Simulation summary

We ran r²SCAN on Fe$_{2}$Y$_{5}$B$_{6}$ (R-3m) and found that its resistivity × MFP, worst axis is 78.4 ×10⁻¹⁶ Ω m².
When Sn$_{3}$Ir$_{2}$MgCa$_{2}$ (Cm) is calculated with r²SCAN, the resistivity × MFP, worst axis is 29.3 ×10⁻¹⁶ Ω m².
We ran r²SCAN on Rh$_{5}$ScCa$_{2}$Si$_{2}$ (P4/mbm) and found that its resistivity × MFP, worst axis is 34.9 ×10⁻¹⁶ Ω m².
When ordered YTe$_{0.5}$Se$_{0.5}$ (R3m) is calculated with r2SCAN+rVV10, the resistivity × MFP, worst axis is 219 ×10⁻¹⁶ Ω m².
We ran r2SCAN+rVV10 on HgCs$_{2}$Cl (Cmcm) and found that its resistivity × MFP, worst axis is 483 ×10⁻¹⁶ Ω m².
When BiPdBa (P-6m2) is calculated with r2SCAN+rVV10, the resistivity × MFP, worst axis is 42.1 ×10⁻¹⁶ Ω m².
We ran r²SCAN on Pd2CuAu (R-3m) and found that its resistivity × MFP, worst axis is 14.1 ×10⁻¹⁶ Ω m².
When SnZn$_{2}$Ca$_{5}$ (I4/mcm) is calculated with r²SCAN, the resistivity × MFP, worst axis is 38.7 ×10⁻¹⁶ Ω m² and the degree of spin polarization of the current is 10 %.
We ran r²SCAN on ordered Hf$_{0.5}$Ti$_{1.5}$Cu (P4mm) and found that its resistivity × MFP, worst axis is 34.8 ×10⁻¹⁶ Ω m².
When NiZr$_{6}$S$_{2}$ (P-62m) is calculated with r²SCAN, the resistivity × MFP, worst axis is 70.6 ×10⁻¹⁶ Ω m².
We ran r2SCAN+rVV10 on Bi$_{2}$RhMg$_{6}$ (Immm) and found that its resistivity × MFP, worst axis is 39.8 ×10⁻¹⁶ Ω m².
When Au$_{9}$AgCu$_{2}$ (P4/mmm) is calculated with r²SCAN, the resistivity × MFP, worst axis is 10.7 ×10⁻¹⁶ Ω m².
When AlCu$_{2}$PdSc$_{4}$ (R-3m) is calculated with r²SCAN, the resistivity × MFP, worst axis is 17.7 ×10⁻¹⁶ Ω m².
We ran r²SCAN on Al$_{3}$FeV$_{12}$ (Pmmm) and found that its resistivity × MFP, worst axis is 18.1 ×10⁻¹⁶ Ω m² and its degree of spin polarization of the current is -16 %.
We ran r²SCAN on Al$_{3}$Ga$_{2}$PtSc$_{3}$ (P-62m) and found that its resistivity × MFP, worst axis is 49.2 ×10⁻¹⁶ Ω m².
When MgPt3O8 (R-3m) is calculated with r2SCAN+rVV10, the resistivity × MFP, worst axis is 385 ×10⁻¹⁶ Ω m².
We ran r²SCAN on AuCa$_{3}$N (Pnma) and found that its resistivity × MFP, worst axis is 23.6 ×10⁻¹⁶ Ω m².
We ran r²SCAN on Zn$_{11}$PdMg$_{17}$ (Cm) and found that its resistivity × MFP, worst axis is 19.6 ×10⁻¹⁶ Ω m².
When NiMgGe$_{2}$ (P4/nmm) is calculated with r²SCAN, the resistivity × MFP, worst axis is 48.0 ×10⁻¹⁶ Ω m².
When AlZnZr$_{4}$ (I422) is calculated with r²SCAN, the resistivity × MFP, worst axis is 31.6 ×10⁻¹⁶ Ω m².
When La6CoTe2 (P-62m) is calculated with r2SCAN+rVV10, the resistivity × MFP, worst axis is 69.5 ×10⁻¹⁶ Ω m².
We ran r²SCAN on In$_{2}$AuNi (P-3m1) and found that its resistivity × MFP, worst axis is 15.5 ×10⁻¹⁶ Ω m².
When Fe2Co3Ir4 (C2/m) is calculated with r²SCAN, the resistivity × MFP, worst axis is 14.2 ×10⁻¹⁶ Ω m² and the degree of spin polarization of the current is 26 %.
We ran r²SCAN on Ca2Mg5Pt3 (Cmc21) and found that its resistivity × MFP, worst axis is 23.2 ×10⁻¹⁶ Ω m².